Computed values

A free-standing 0.46 nm diameter [100] nanowire of Al3Sc (space group Pm-3m) (4 atoms per repeat, as Al3Sc) was studied in PBEsol on rescaled r²SCAN geometries (remark: not checked against measurements), where its E − E_bulk per atom at 0 K equals 1.734 eV/atom and its excess energy normalized by the nominal surface area at 0 K equals 1.89 J/m2. Within r²SCAN+rVV10 on rev-vdW-DF2 geometries, an ordered monolayer of the phosphonic acid C6H7O3P (R-PO(OH)2 → RPO3* + H2, R = phenyl) on unmodified ruthenium (0001) (3.17 molecules per nm², 1 per cell) (remark: not checked against measurements) is found to have an energy of reaction per attached molecule starting from the unfunctionalised substrate and the gas (negative if downhill) of -2.36 eV and a bare-substrate work function of 5.17 eV. Within HSE06 ΔSCF on r²SCAN geometries, a Ga atom (with a share of the trapped electrons; neighbours O at 1.84, 1.97 and 1.98 Å; nearest metal In at 2.93 Å; 1.61 Å from the defect) at an O vacancy (charge 0; the missing O was bonded to 1 In, 1 Ga and 1 Zn; nearest metals Ga at 1.6 Å, In at 2.4 Å, Zn at 2.5 Å, Zn at 2.8 Å and In at 3.0 Å) in a-InGaZnO₄ model prepared by cooling at 270 K/ps (remark: not checked against measurements; a learned potential made the glass; it may ionize in a larger cell) is found to have a Ga 2p core-level binding energy shift relative to the Ga average in the defect-free film of -1.01 eV. Within rev-vdW-DF2, CH₃C(CH)N on Si-terminated CoSi₂(111) is found to have a net Bader charge of the adsorbate of -1.67 e, a ΔΦ (after minus before adsorption) at one adsorbate per 1.12 nm² of -0.56 eV and a highest-frequency harmonic mode of the adsorbate of 3082 cm-1.